First-principles data

- OH-terminated α-cristobalite SiO2(101) bearing 4.9 single Si–OH groups per square nanometer, O atom (in Cl2HOV; bonded to H and V; donating an H bond to O) of the adsorbed product of the step O-VCl3* + H2O → O-VCl2(OH)* + HCl (earlier: VCl4 binds at O-H and loses Cl as HCl), adsorbed at an areal density of 0.61/nm²: HSE06 ΔSCF on r²SCAN+rVV10 geometries (remark: its lab check passed, but had no case like this; the product may have lower forms) binding energy E_b of the oxygen 1s level with respect to the vacuum level of the surface without adsorbates (calibrated to one measured line) 537.51 eV, O 1s binding energy shift relative to the substrate peak -0.44 eV
- hexagonal La2O3(0001) hydroxylated to 10.0 OH groups/nm², surface O atom (bonded to 2 La, and to C of the adsorbate; accepting an H bond from O; level with the adsorbate-free surface's top heavy atom) beside intact adsorbed hexafluoroacetylacetone (enol), adsorbed at an areal density of 0.83/nm²: PBEsol ΔSCF on r²SCAN+rVV10 geometries (remark: its lab check passed, but had no case like this; one of several forms of this termination; the surface is metastable, as it has a lower form; a bond of the surface opens; a little less sure, as it converged slowly) binding energy E_b of the oxygen 1s level with respect to the vacuum level of the surface without adsorbates (calibrated to one measured line) 534.62 eV
- pristine (001) facet of m-HfO2, surface O atom (bonded to 2 Hf; 0.2 Å below the adsorbate-free surface's top heavy atom) beside intact adsorbed Hf(NMe2)4, adsorbed at an areal density of 0.95/nm²: PBEsol ΔSCF on r²SCAN+rVV10 geometries (remark: its lab check passed, but had no case like this; the surface is metastable, as it has a lower form; partly dissociated, with a bond stretched by over 18%; includes a rearrangement of the slab) binding energy E_b of the oxygen 1s level with respect to the vacuum level of the surface without adsorbates (calibrated to one measured line) 535.18 eV, O 1s binding energy shift relative to the substrate peak -1.01 eV
- OH-terminated α-Al2O3(0001) with terminal and bridging OH densities of 5.1 and 5.1 nm⁻², respectively, surface O atom (bonded to 3 Al; accepting an H bond from O; 2.3 Å below the adsorbate-free surface's top heavy atom) beside intact adsorbed acetic acid, adsorbed at an areal density of 0.73/nm²: HSE06 ΔSCF on r²SCAN+rVV10 geometries (remark: a bond of the surface opens) binding energy E_b of the oxygen 1s level with respect to the vacuum level of the surface without adsorbates (calibrated to one measured line) 536.37 eV, O 1s binding energy shift relative to the substrate peak -0.11 eV
- Si(100)-(2×1), with one F on each dimer atom, O atom (in CH2O2; bonded to H and C) of reacted HCOOH (inserted into a surface Si-Si bond), coverage 0.85 per nm²: r²SCAN ΔSCF on r²SCAN+rVV10 geometries (remark: other products may be lower) binding energy E_b of the oxygen 1s level with respect to the vacuum level of the surface without adsorbates (calibrated to one measured line) 539.33 eV
- wurtzite ZnO(10-10) hydroxylated to 3.0 terminal and 3.0 bridging OH plus 3.0 adsorbed H2O per nm², surface O atom (bonded to 2 H; accepting an H bond from O, donating an H bond to O, donating an H bond to S; 0.7 Å above the adsorbate-free surface's top heavy atom) beside reacted EtSH (split into C2H5S (on Zn) and H2O (with OH from the slab, with no bond to the surface)), adsorbed at an areal density of 0.75/nm²: HSE06 ΔSCF on r²SCAN+rVV10 geometries (remark: its lab check passed, but had no case like this; other products may be lower) binding energy E_b of the oxygen 1s level with respect to the vacuum level of the surface without adsorbates (calibrated to one measured line) 536.89 eV, O 1s binding energy shift relative to the substrate peak 1.94 eV
- hydroxylated (001) face of anatase-phase TiO2 bearing 4.7 terminal OH groups per square nanometer, O atom (bonded to C and Hf, and to Ti of the surface; one of 3 alike) of intact adsorbed Hf(OMe)4, adsorbed at an areal density of 0.78/nm²: r²SCAN ΔSCF on r²SCAN+rVV10 geometries (remark: its lab check passed, but had no case like this; the real surface's full reconstruction is left out) binding energy E_b of the oxygen 1s level with respect to the vacuum level of the surface without adsorbates (calibrated to one measured line) 537.22 eV, O 1s binding energy shift relative to the substrate peak 1.57 eV, O 1s initial-state shift vs. the substrate line 0.46 eV, O 1s final-state shift vs. the substrate line 1.11 eV
- pristine (001) facet of m-ZrO2, surface O atom (bonded to 2 Zr, and to Mo of the adsorbate; 0.4 Å above the adsorbate-free surface's top heavy atom; one of 2 alike) beside reacted MoO2Cl2 (split into ClMoO2 (on O and Zr) and Cl (on Zr)), adsorbed at an areal density of 0.93/nm²: r²SCAN ΔSCF on r²SCAN+rVV10 geometries (remark: its lab check passed, but had no case like this; the surface is metastable, as it has a lower form; other products may be lower) binding energy E_b of the oxygen 1s level with respect to the vacuum level of the surface without adsorbates (calibrated to one measured line) 535.94 eV, O 1s binding energy shift relative to the substrate peak 0.26 eV, O 1s initial-state shift vs. the substrate line 0.33 eV, O 1s final-state shift vs. the substrate line -0.07 eV
- (OH + H)/Si0.5Ge0.5(100) (Si–OH and Ge–H on each dimer, alternate sides of the row), O atom (bonded to 2 Si of the surface) of adsorbed atomic O, adsorbed at an areal density of 0.82/nm²: HSE06 ΔSCF on r²SCAN+rVV10 geometries (remark: one random arrangement of the alloy; a bond of the surface opens) binding energy E_b of the oxygen 1s level with respect to the vacuum level of the surface without adsorbates (calibrated to one measured line) 535.55 eV
- Ge(100)-(2×1), with one OH and one H on each dimer, and every OH on the same side of the row, O atom (in C5H2F6O2; bonded to C, and to Ge of the surface; accepting an H bond from O) of reacted hexafluoroacetylacetone (enol) (turned into C5H3F6O3 (with OH from the slab, on Ge)), coverage 0.78 per nm²: PBEsol ΔSCF on r²SCAN+rVV10 geometries (remark: its lab check passed, but had no case like this; other products may be lower) binding energy E_b of the oxygen 1s level with respect to the vacuum level of the surface without adsorbates (calibrated to one measured line) 536.36 eV